NiCu2 (space group Fm-3m), (110) surface, 9.4 Å film | DFT (r2SCAN) | surface energy σ: 1.5 J/m²
VNiSi (space group F4̄3m, #216), (110)-oriented surface, 7.8 Å thin film | PET-OMat-S (machine-learned potential) | surface energy σ: 2.0 J/m²
NaAgO (space group F4̄3m, #216), (110)-oriented surface, 6.0 Å thin film | RPBE (remark: doubtful: it includes the strain energy of another functional's geometry) | surface energy σ: 0.3 J/m²
fluorite-type platinum dialuminide (space group Fm3̄m, #225), (110)-oriented surface, 6.3 Å thin film | DFT (PBEsol) | surface energy σ: 1.5 J/m²
CuH₂ (space group P4₂/mnm, #136), (100)-oriented surface, 6.3 Å thin film | PET-MAD-S 1.6 (machine-learned potential) | surface energy σ: 0.3 J/m²
ScCu2AlO4 (space group C2/m), (010) surface, 4.5 Å film | DFT (PBEsol) | surface energy σ: 1.2 J/m²
In₂AlP₂As (space group Imm2, #44), (100)-oriented surface, 6.2 Å thin film | PET-OMat-S+D3(BJ) (machine-learned potential) | surface energy σ: 0.9 J/m²
CrB (space group Cmcm), (001) surface, 10.1 Å film | DFT (PBEsol) (remark: doubtful) | surface energy σ: 4.4 J/m²
ordered Cs₀.₅K₀.₅F (space group P4/mmm, #123), (110)-oriented surface, 11.4 Å thin film | DFT (r2SCAN) | surface energy σ: 0.1 J/m²
alpha-Bi₂Pd (space group C2/m, #12), (001)-oriented surface, 16.8 Å thin film | SevenNet-l3i5 (machine-learned potential) | surface energy σ: 0.3 J/m²
Hf₄ZrC₂N₃ (space group Imm2, #44), (010)-oriented surface, 4.6 Å thin film | PET-OMat-S (machine-learned potential) | surface energy σ: 1.4 J/m²
PbSiC2 (space group R3m), (11-20) surface, 5.1 Å film | DFT (PBEsol) | surface energy σ: 1.2 J/m²
hcp Sr (space group P63/mmc), (10-10) surface, 14.5 Å film | r2SCAN+D4 (remark: doubtful: it includes the strain energy of another functional's geometry) | surface energy σ: 0.4 J/m²
AuIn₄ (space group Ccce, #68), (110)-oriented surface, 8.6 Å thin film | DFT (PBEsol) (remark: doubtful: it includes the strain energy of another functional's geometry) | surface energy σ: 0.7 J/m²
Zn₆TeS₂Se₃ (space group C2, #5), (100)-oriented surface, 17.9 Å thin film | PET-OMat-S (machine-learned potential) | surface energy σ: 0.4 J/m²
LaPt₂GeSi (space group Pmm2, #25), (010)-oriented surface, 15.1 Å thin film | DFT (PBE) (remark: doubtful: it includes the strain energy of another functional's geometry) | surface energy σ: 1.1 J/m²
α-cristobalite silica, (001)-oriented surface, 7.0 Å thin film | DFT (PBEsol) | surface energy σ: 2.1 J/m²; vs experiment: SiO2 (amorphous): mean surface energy 0.259 J/m² (296 K, surface enthalpy, dried precipitated silica gel, heat of solution calorimetry)
LiHg3 (space group P63/mmc), (0001) surface, 7.1 Å film | DFT-LDA | surface energy σ: 0.6 J/m²
tetragonal silver gallium sulfide, (110)-oriented surface, 8.0 Å thin film | DFT-LDA (remark: doubtful: it includes the strain energy of another functional's geometry) | surface energy σ: 0.6 J/m²
Hg3Se2Te (space group Imm2), (010) surface, 20.4 Å film | DFT (PBE) | surface energy σ: 0.1 J/m²
ordered Sn₀.₅Ge₀.₅O₂ (space group P2₁/c, #14), (001)-oriented surface, 10.2 Å thin film | DFT (PBE) | surface energy σ: 1.2 J/m²
Hf3C2N (space group C2/m), (100) surface, 6.8 Å film | DFT (PBEsol) | surface energy σ: 1.8 J/m²
L12 Pt3Mn (space group Pm-3m), (111) surface, 11.3 Å film | PET-OMat-S (machine-learned potential) | surface energy σ: 1.6 J/m²
GeS2 (space group P3221), (10-10) surface, 11.5 Å film | DFT (PBE) | surface energy σ: -0.1 J/m²